Simulation summary

formula & space group & case & functional & remark & result \\
\hline
HfVO$_4$ & P2$_1$ & biaxially strained by +2% in the (010) plane & PET-OMat-S (machine-learned potential) & - & mean atomic volume 11.7 A^3/atom \\
SrCaPt$_3$O$_8$ & R3m & under uniaxial strain of -2.4% in the [11$\bar{2}$0] direction & DFT (PBEsol) & - & computed direct band gap 0.893 eV \\
Co2RuNi & P-6m2 & - & RPBE & not the ground state & mean density of states in a window of roughly ±0.2 eV centred on E$_F$ 1.389 states/eV per atom; average band velocity magnitude at E$_F$ 2.500 10⁵ m/s; spin polarization near the Fermi level -45.06 %; largest single-site spin moment (m$_{max}$) 1.587 μ_B \\
In$_2$AlSb$_3$ & I$\bar{4}$m2 & - & DFT (PBEsol) & - & volumetric mass density 5.257 g/cm3; mean nearest-neighbor separation 2.751 Å; length of lattice vector a 4.530 Å; c 19.15 Å; average nearest-neighbor distance at the 4-coordinate In site 2.809 Å \\